Calculated properties

amorphous SiO2 with 4.1 OH per nm², reaction O-H* + WCl5 → O-WCl4* + HCl at a full inhibitor layer of bis(dimethylamino)dimethylsilane (bound by SiMe2(NMe2)2 + H* → SiC4H12N* + C2H7N; 2.1 per nm²), less one molecule per cell,, 1.45 nm² cell, gas at 10 Pa / transition-state theory on HSE06-D3(BJ)//r²SCAN+rVV10 (remark: not checked against measurements; one patch of a glass that a learned potential made; the reference layer relaxed to a lower form; the slab has a lower form; with estimated vibrations) / log10 of the net rate per site in s⁻¹ at 250 °C, ignoring competing reactions -0.7 / log10 of the net rate per site in s⁻¹ at 400 °C, ignoring competing reactions -0.7 / log10 of the net rate per site in s⁻¹ at 550 °C, ignoring competing reactions -0.7